DFT results

Crystal	Symmetry	System	Method	Remark	Result
Sc2Co3Ga	P63/mmc	(10-10) surface, 4.3 Å film	HISS	-	electronic DOS in a window of about ±0.2 eV centered on the Fermi energy 0.313 states/eV per atom; spin polarization around the Fermi energy -0.59 %; largest atomic spin magnetic moment 2.008 μ_B
Au4Ag5In	-	(100) film, about 7 Å thick (on the ordered crystal's own axes), with Li for the outermost Ag	DFT-PBEsol	doubtful	electronic DOS in a window of about ±0.2 eV centered on the Fermi energy 0.244 states/eV per atom
Au4Cu2Zn3	-	(001)-oriented slab, around 12 Å in thickness, indices relative to the ordered structure's axes, outermost Au exchanged for Ag	DFT-r2SCAN	-	electronic DOS in a window of about ±0.2 eV centered on the Fermi energy 0.262 states/eV per atom
(001)-oriented orthorhombic AlSn4 surface	Ccce	13.2 Å thick layer	DFT-r2SCAN	doubtful	electronic DOS in a window of about ±0.2 eV centered on the Fermi energy 0.449 states/eV per atom
L12 Fe3Ni	Pm-3m	-	DFT-r2SCAN	-	electronic DOS in a window of about ±0.2 eV centered on the Fermi energy 0.958 states/eV per atom; average band velocity magnitude at EF 3.054 10⁵ m/s; spin polarization around the Fermi energy -74.20 %; largest atomic spin magnetic moment 2.719 μ_B
(11-20)-oriented rhombohedral In4GaTe3Se2 surface	R-3m	8.4 Å thick layer	SG4	-	electronic DOS in a window of about ±0.2 eV centered on the Fermi energy 0.303 states/eV per atom
tetragonal MgWRh2	P4/mmm	-	HISS	-	electronic DOS in a window of about ±0.2 eV centered on the Fermi energy 0.484 states/eV per atom; average band velocity magnitude at EF 6.788 10⁵ m/s
monoclinic HfNb2MoC4	C2/m	-	DFT-r2SCAN	-	electronic DOS in a window of about ±0.2 eV centered on the Fermi energy 0.405 states/eV per atom
tetragonal FeIr2Ni	I-4m2	-	DFT-r2SCAN	-	electronic DOS in a window of about ±0.2 eV centered on the Fermi energy 0.844 states/eV per atom; average band velocity magnitude at EF 2.802 10⁵ m/s; spin polarization around the Fermi energy -4.01 %; largest atomic spin magnetic moment 3.040 μ_B
ZrNbSe4	P2/m	-	rev-vdW-DF2	-	electronic DOS in a window of about ±0.2 eV centered on the Fermi energy 0.453 states/eV per atom
CaCu9Cd2	-	(100)-oriented slab, ~8 Å thick, outermost Cd replaced by Ag	DFT-PBEsol	-	electronic DOS in a window of about ±0.2 eV centered on the Fermi energy 0.391 states/eV per atom
Ta2RuN3	P-62m	(10-10) surface, 4.4 Å film	DFT-r2SCAN	-	electronic DOS in a window of about ±0.2 eV centered on the Fermi energy 0.977 states/eV per atom
(10-10)-oriented rhombohedral IrRh2CoAl4 surface	R-3m	6.0 Å thick layer	DFT-PBEsol	-	electronic DOS in a window of about ±0.2 eV centered on the Fermi energy 0.532 states/eV per atom; spin polarization around the Fermi energy -11.79 %; largest atomic spin magnetic moment 0.755 μ_B
BaSrIn	-	(110)-oriented slab, ~14 Å thick	DFT-HSE06	-	electronic DOS in a window of about ±0.2 eV centered on the Fermi energy 1.256 states/eV per atom
orthorhombic scandium digermanide (ScGe2)	Cmcm	(100) surface, 3.9 Å thick layer	DFT (LDA)	-	electronic DOS in a window of about ±0.2 eV centered on the Fermi energy 0.933 states/eV per atom
9R Li	R-3m	(0001) surface, 14.9 Å film	BLYP	-	electronic DOS in a window of about ±0.2 eV centered on the Fermi energy 0.531 states/eV per atom